Computed values

DFT-r2SCAN predicts that Hf0.5Zr0.5O2 in the polar orthorhombic Pca2_1 structure with Gd replacing 12.5% and Ce replacing 6.25% of the cations, charge-balanced by vacancies on 3.12% of the O sites (zero external stress, one Hf13Zr13Gd4Ce2O62 SQS supercell, one domain, index 1 for the long axis and 3 for the polar axis, pointing along P relative to fluorite) (remark: not checked against measurements; the polar phase is strongly distorted; a more distorted form of the stress-free polar phase is lower) has a piezoelectric stress coefficient e31 of 0.89 C/m2, a piezoelectric stress coefficient e32 of -0.28 C/m2, a piezoelectric stress coefficient e15 of 0.11 C/m2 and a piezoelectric stress coefficient e24 of 0.97 C/m2. DFT-HSE06 gives polar orthorhombic (Pca21) HfO2 with Er on 18.8% of the cation sites and compensating vacancies on 4.69% of the O sites (zero external stress, one Hf26Er6O61 SQS supercell, one domain, index 1 for the long axis and 3 for the polar axis, pointing along P relative to fluorite) (remark: not checked against measurements; the polar phase is strongly distorted) a piezoelectric stress coefficient e31 of 0.37 C/m2, a piezoelectric stress coefficient e32 of -0.07 C/m2, a piezoelectric stress coefficient e15 of 0.24 C/m2 and a piezoelectric stress coefficient e24 of 0.63 C/m2. DFT-r2SCAN predicts that ZrO2 in the polar orthorhombic Pca2_1 structure with Al replacing 3.12% and Ga replacing 3.12% of the cations, charge-balanced by vacancies on 1.56% of the O sites (zero external stress, one Zr30AlGaO63 SQS supercell, one domain, index 1 for the long axis and 3 for the polar axis, pointing along P relative to fluorite) (remark: not checked against measurements) has a piezoelectric stress coefficient e31 of -1.53 C/m2, a piezoelectric stress coefficient e32 of -1.92 C/m2, a piezoelectric stress coefficient e15 of -0.23 C/m2 and a piezoelectric stress coefficient e24 of 1.08 C/m2. DFT-r2SCAN gives polar orthorhombic (Pca21) Hf0.5Zr0.5O2 with Ce on 25% of the cation sites (stress-free, one quasi-random Hf12Zr12Ce8O64 cell, single domain, axis 1 the long one and 3 along the polarization as counted from fluorite) (remark: not checked against measurements) a piezoelectric stress coefficient e31 of -1.10 C/m2, a piezoelectric stress coefficient e32 of -1.20 C/m2, a piezoelectric stress coefficient e15 of -0.13 C/m2 and a piezoelectric stress coefficient e24 of 0.69 C/m2. r2SCAN+rVV10 gives polar orthorhombic (Pca21) ZrO2 with Ga on 12.5% of the cation sites and Ta on 12.5% of the cation sites (stress-free, one quasi-random Zr24Ga4Ta4O64 cell, single domain, axis 1 the long one and 3 along the polarization as counted from fluorite) (remark: not checked against measurements; linear only in small strains) a piezoelectric stress coefficient e31 of -6.08 C/m2, a piezoelectric stress coefficient e32 of -5.16 C/m2, a piezoelectric stress coefficient e15 of -0.54 C/m2 and a piezoelectric stress coefficient e24 of 0.72 C/m2. DFT-PBEsol gives polar orthorhombic (Pca21) ZrO2 with Gd on 6.25% of the cation sites and compensating vacancies on 1.56% of the O sites ((001) thin film under -3% epitaxial strain, equal biaxial, one Zr30Gd2O63 SQS supercell, single-domain, Cartesian 1 along the longest lattice vector of the polar cell, 3 along +P with fluorite as the zero of polarization) (remark: not checked against measurements) a piezoelectric stress coefficient e31 of 1.20 C/m2, a piezoelectric stress coefficient e32 of -2.03 C/m2, a piezoelectric stress coefficient e15 of 0.29 C/m2 and a piezoelectric stress coefficient e24 of 1.24 C/m2. DFT-HSE06 gives polar orthorhombic (Pca21) Hf0.5Zr0.5O2 with Sm on 12.5% of the cation sites and compensating vacancies on 3.12% of the O sites (zero external stress, one Hf14Zr14Sm4O62 SQS supercell, one domain, index 1 for the long axis and 3 for the polar axis, pointing along P relative to fluorite) (remark: not checked against measurements; the polar phase is strongly distorted) a piezoelectric stress coefficient e31 of -0.18 C/m2, a piezoelectric stress coefficient e32 of -0.49 C/m2, a piezoelectric stress coefficient e15 of 0.19 C/m2 and a piezoelectric stress coefficient e24 of 0.73 C/m2. r2SCAN+rVV10 gives polar orthorhombic (Pca21) HfO2 with La on 6.25% of the cation sites and compensating vacancies on 1.56% of the O sites ((001) film at -3% biaxial strain, one quasi-random Hf30La2O63 cell, single domain, axis 1 the long one and 3 along the polarization as counted from fluorite) (remark: not checked against measurements) a piezoelectric stress coefficient e31 of -0.74 C/m2, a piezoelectric stress coefficient e32 of -1.56 C/m2, a piezoelectric stress coefficient e15 of 0.03 C/m2 and a piezoelectric stress coefficient e24 of 0.73 C/m2. DFT-r2SCAN gives polar orthorhombic (Pca21) ZrO2 with Sr on 6.25% of the cation sites and compensating vacancies on 3.12% of the O sites ((111) thin film under -2% epitaxial strain, equal biaxial, one Zr30Sr2O62 SQS supercell, single-domain, Cartesian 1 along the longest lattice vector of the polar cell, 3 along +P with fluorite as the zero of polarization) (remark: not checked against measurements) a piezoelectric stress coefficient e31 of -0.52 C/m2, a piezoelectric stress coefficient e32 of -2.11 C/m2, a piezoelectric stress coefficient e15 of -0.02 C/m2 and a piezoelectric stress coefficient e24 of 0.68 C/m2. r2SCAN+rVV10 predicts that polar orthorhombic (Pca21) ZrO2 with Sr on 3.12% of the cation sites and compensating vacancies on 1.56% of the O sites ((001) thin film under -2% epitaxial strain, equal biaxial, one Zr31SrO63 SQS supercell, single-domain, Cartesian 1 along the longest lattice vector of the polar cell, 3 along +P with fluorite as the zero of polarization) (remark: not checked against measurements) has a piezoelectric stress coefficient e31 of -0.76 C/m2, a piezoelectric stress coefficient e32 of -2.12 C/m2, a piezoelectric stress coefficient e15 of -0.06 C/m2 and a piezoelectric stress coefficient e24 of 0.75 C/m2. DFT (LDA) predicts that polar orthorhombic (Pca21) ZrO2 with Al on 6.25% of the cation sites and compensating vacancies on 1.56% of the O sites ((111) thin film under +2% epitaxial strain, equal biaxial, one Zr30Al2O63 SQS supercell, single-domain, Cartesian 1 along the longest lattice vector of the polar cell, 3 along +P with fluorite as the zero of polarization) (remark: not checked against measurements) has a piezoelectric stress coefficient e31 of -1.43 C/m2, a piezoelectric stress coefficient e32 of -2.13 C/m2, a piezoelectric stress coefficient e15 of -0.22 C/m2 and a piezoelectric stress coefficient e24 of 1.08 C/m2. DFT (LDA) predicts that polar o-Hf0.5Zr0.5O2 co-doped on the cation sublattice with Al (12.5%) and Ta (12.5%) (zero external stress, one Hf12Zr12Al4Ta4O64 SQS supercell, one domain, index 1 for the long axis and 3 for the polar axis, pointing along P relative to fluorite) (remark: not checked against measurements) has a piezoelectric stress coefficient e31 of -2.10 C/m2, a piezoelectric stress coefficient e32 of -1.49 C/m2, a piezoelectric stress coefficient e15 of -0.24 C/m2 and a piezoelectric stress coefficient e24 of 1.08 C/m2. r2SCAN+rVV10 predicts that polar orthorhombic (Pca21) ZrO2 with La on 6.25% of the cation sites and compensating vacancies on 1.56% of the O sites ((001) thin film under -2% epitaxial strain, equal biaxial, one Zr30La2O63 SQS supercell, single-domain, Cartesian 1 along the longest lattice vector of the polar cell, 3 along +P with fluorite as the zero of polarization) (remark: not checked against measurements) has a piezoelectric stress coefficient e31 of -1.20 C/m2, a piezoelectric stress coefficient e32 of -2.55 C/m2, a piezoelectric stress coefficient e15 of -0.04 C/m2 and a piezoelectric stress coefficient e24 of 0.84 C/m2. DFT-r2SCAN gives polar orthorhombic (Pca21) Hf0.5Zr0.5O2 with Er on 12.5% of the cation sites and compensating vacancies on 3.12% of the O sites (zero external stress, one Hf14Zr14Er4O62 SQS supercell, one domain, index 1 for the long axis and 3 for the polar axis, pointing along P relative to fluorite) (remark: not checked against measurements) a piezoelectric stress coefficient e31 of -0.21 C/m2, a piezoelectric stress coefficient e32 of -1.08 C/m2, a piezoelectric stress coefficient e15 of 0.16 C/m2 and a piezoelectric stress coefficient e24 of 0.71 C/m2. DFT-r2SCAN predicts that cation-deficient wurtzite Al0.75Sc0.25N with 4.17% of cation sites vacant to compensate Ti on 12.5% of cation sites (fully relaxed, single Al28Sc12Ti6N48 SQS, single domain) (remark: not checked against measurements) has a piezoelectric stress coefficient e31 of -0.59 C/m2, a piezoelectric stress coefficient e15 of -0.15 C/m2 and a clamped-film piezoelectric coefficient e31,f of -3.56 C/m2. DFT (LDA) predicts that Ti-doped polar orthorhombic ZrO2 (Pca2₁) with Ti on 25% of cation sites (zero external stress, one Zr24Ti8O64 SQS supercell, one domain, index 1 for the long axis and 3 for the polar axis, pointing along P relative to fluorite) (remark: not checked against measurements) has a piezoelectric stress coefficient e31 of -2.77 C/m2, a piezoelectric stress coefficient e32 of -2.51 C/m2, a piezoelectric stress coefficient e15 of -0.57 C/m2 and a piezoelectric stress coefficient e24 of 1.04 C/m2.